Computed values

When an N vacancy near the Si₃N₄/polar-Al₀.₂₅Ga₀.₇₅N interfaces (1.4 Å into the Al0.25Ga0.75N from interface 1, the metal face, (0001), of Al0.25Ga0.75N against Si3N4, total charge +2, reaction: H in the N vacancy → the vacancy + H on a nearby anion) is calculated with HISS + transition-state theory with a kT/h prefactor (remark: one path at one site in one model; not checked against measurements), the log10 k_f (k_f in s⁻¹, ZPE-corrected) at 125 °C is -20.0 and the log10 k_f (k_f in s⁻¹, ZPE-corrected) at 400 °C is -6.3. We ran HSE06 + transition-state theory with a kT/h prefactor on regular Zr–O bond near the interface between amorphous SiO₂ and amorphous ZrO₂ on top of it (2.1 Å into the amorphous ZrO2 from interface 1, total charge 0, reaction: Zr-O + H2 → Zr-H + H-O) (remark: one path at one site in one model; not checked against measurements) and found that its log10 k_f (k_f in s⁻¹, ZPE-corrected) at 125 °C is -15.6, its log10 k_f (k_f in s⁻¹, ZPE-corrected) at 400 °C is -3.7, its log10 k_−1 (k_−1 in s⁻¹, reverse step, ZPE-corrected) at 125 °C is 10.1 and its log10 k_−1 (k_−1 in s⁻¹, reverse step, ZPE-corrected) at 400 °C is 11.5. We ran RPBE + transition-state theory with a kT/h prefactor on an O_3≡Si• defect near the SiO₂/Si(001) interface (model 2) (2.6 Å into the amorphous SiO2 from interface 1, total charge 0, reaction: Si-H + HF → Si-F + H2) (remark: one path at one site in one model; not checked against measurements) and found that its log10 k_f (k_f in s⁻¹, ZPE-corrected) at 125 °C is -7.7, its log10 k_f (k_f in s⁻¹, ZPE-corrected) at 400 °C is 1.0, its log10 k_−1 (k_−1 in s⁻¹, reverse step, ZPE-corrected) at 125 °C is -22.1 and its log10 k_−1 (k_−1 in s⁻¹, reverse step, ZPE-corrected) at 400 °C is -7.6. When a Si dangling bond (backed by two C and one N) near the interface of nitrided SiO2 on 4H-SiC(11-20) (0.6 Å into the 4H-SiC from interface 1, total charge 0, reaction: Si• + H2O → Si-OH + H) is calculated with r²SCAN+rVV10 + transition-state theory with a kT/h prefactor (remark: one path at one site in one model; an end point may not be fully relaxed; more than one step, with one saddle converged; not checked against measurements), the log10 k_f (k_f in s⁻¹, ZPE-corrected) at 125 °C is 4.8 and the log10 k_f (k_f in s⁻¹, ZPE-corrected) at 400 °C is 8.3. We ran r²SCAN + transition-state theory with a kT/h prefactor on Ge dangling bond with two Ge and one O back bonds near the Ge(001)/GeO₂ interface (0.9 Å into the Ge from interface 1, total charge +1, reaction: Ge-H + H in a bond of the channel → bare Ge + H2) (remark: one path at one site in one model; more than one step, with one saddle converged; not checked against measurements) and found that its log10 k_f (k_f in s⁻¹, ZPE-corrected) at 125 °C is -1.9, its log10 k_f (k_f in s⁻¹, ZPE-corrected) at 400 °C is 4.4, its log10 k_−1 (k_−1 in s⁻¹, reverse step, ZPE-corrected) at 125 °C is -1.1 and its log10 k_−1 (k_−1 in s⁻¹, reverse step, ZPE-corrected) at 400 °C is 4.8. When an O vacancy near the interface of an amorphous HfO₂ layer on a WS₂ monolayer (2.1 Å into the amorphous HfO2 from interface 1, total charge +1, reaction: H in the O vacancy → the vacancy + H on a nearby anion) is calculated with r²SCAN+rVV10 + transition-state theory with a kT/h prefactor (remark: one path at one site in one model; not checked against measurements), the log10 k_f (k_f in s⁻¹, ZPE-corrected) at 125 °C is -18.1 and the log10 k_f (k_f in s⁻¹, ZPE-corrected) at 400 °C is -5.2. We ran HSE06 + transition-state theory with a kT/h prefactor on a Si dangling bond (backed by three Si, a model of the Pb1 centre) near the interface of Si₄O₅N₂/Si(001) (1.0 Å into the Si from interface 2, total charge 0, reaction: Si-H + H2O → Si-OH + H2) (remark: one path at one site in one model; the bonds that change differ from those named; not checked against measurements) and found that its log10 k_f (k_f in s⁻¹, ZPE-corrected) at 125 °C is -9.8 and its log10 k_f (k_f in s⁻¹, ZPE-corrected) at 400 °C is -0.3. When a dangling bond on an N atom bonded to three Ga, near SiO₂/polar-Al₀.₂₅Ga₀.₇₅N interfaces (0.9 Å into the Al0.25Ga0.75N from interface 2, the N face, (000-1), of Al0.25Ga0.75N against SiO2, total charge 0, reaction: N• + H2 → N-H + H) is calculated with r²SCAN + transition-state theory with a kT/h prefactor (remark: one path at one site in one model; a route with other bond changes is lower; a higher saddle may be missing; not checked against measurements), the log10 k_f (k_f in s⁻¹, ZPE-corrected) at 125 °C is -2.0, the log10 k_f (k_f in s⁻¹, ZPE-corrected) at 400 °C is 4.3, the log10 k_−1 (k_−1 in s⁻¹, reverse step, ZPE-corrected) at 125 °C is -5.7 and the log10 k_−1 (k_−1 in s⁻¹, reverse step, ZPE-corrected) at 400 °C is 2.1. When an O vacancy near the interface of a-Al₂O₃ on In₂O₃(001) in the bixbyite (Ia-3) structure (2.5 Å into the bixbyite In2O3 from interface 2, total charge 0, reaction: the O vacancy + H2 → 2 H on its cations) is calculated with RPBE + transition-state theory with a kT/h prefactor (remark: one path at one site in one model; not checked against measurements), the log10 k_f (k_f in s⁻¹, ZPE-corrected) at 125 °C is 8.1, the log10 k_f (k_f in s⁻¹, ZPE-corrected) at 400 °C is 10.3, the log10 k_−1 (k_−1 in s⁻¹, reverse step, ZPE-corrected) at 125 °C is 0.5 and the log10 k_−1 (k_−1 in s⁻¹, reverse step, ZPE-corrected) at 400 °C is 5.8. We ran r²SCAN + transition-state theory with a kT/h prefactor on a •Si≡Si2O dangling-bond center close to the interface in HfO₂/nitrided SiO₂/Si(001) (0.4 Å into the Si from interface 4, the lower (001) face of Si against SiO2, total charge 0, reaction: Si• + H2 → Si-H + H) (remark: one path at one site in one model; the released atom ends up bonded, not free; more than one step, with one saddle converged; the same calculation in HSE06 missed its lab check) and found that its log10 k_f (k_f in s⁻¹, ZPE-corrected) at 125 °C is 2.1 and its log10 k_f (k_f in s⁻¹, ZPE-corrected) at 400 °C is 6.8. When Ge dangling bond with two Ge and one O back bonds near the Ge(001)/SiO₂ interface (0.6 Å into the Ge from interface 1, total charge 0, reaction: Ge• + H2 → Ge-H + H) is calculated with HSE06 + transition-state theory with a kT/h prefactor (remark: one path at one site in one model; the released atom ends up bonded, not free; not checked against measurements), the log10 k_f (k_f in s⁻¹, ZPE-corrected) at 125 °C is 3.2 and the log10 k_f (k_f in s⁻¹, ZPE-corrected) at 400 °C is 7.4. We ran HISS + transition-state theory with a kT/h prefactor on an O vacancy near the interface of amorphous Al2O3 on amorphous InGaZnO4 (1.2 Å into the amorphous Al2O3 from interface 1, total charge +2, reaction: H in the O vacancy + H on a nearby anion → the vacancy + H2) (remark: one path at one site in one model; may include a change elsewhere in the stack; not checked against measurements) and found that its log10 k_f (k_f in s⁻¹, ZPE-corrected) at 125 °C is -2.0, its log10 k_f (k_f in s⁻¹, ZPE-corrected) at 400 °C is 4.3, its log10 k_−1 (k_−1 in s⁻¹, reverse step, ZPE-corrected) at 125 °C is 11.0 and its log10 k_−1 (k_−1 in s⁻¹, reverse step, ZPE-corrected) at 400 °C is 12.0.